DFT results

α-AlF3(01-12) at its fivefold site, reaction Al* + 3 F* + 2 HCl(g) → Al vacancy + AlFCl2(g) + 2 HF(g) at a top Al atom (originally bonded to 5 F), 1.92 nm² cell; HSE06-D3(BJ)//r2SCAN+rVV10 (remark: r2SCAN+rVV10 missed its lab check on which materials etch); overall reaction energy per atom removed: 5.54 eV
bulk solid HfF4 in C2/c, etch reaction HfF4(s) + 3 Hhfac(g) → HfF(hfac)3(g) + 3 HF(g); ωB97M-V//r2SCAN+rVV10 (remark: only r2SCAN+rVV10 has a lab check's verdict); overall reaction energy per atom removed: 2.01 eV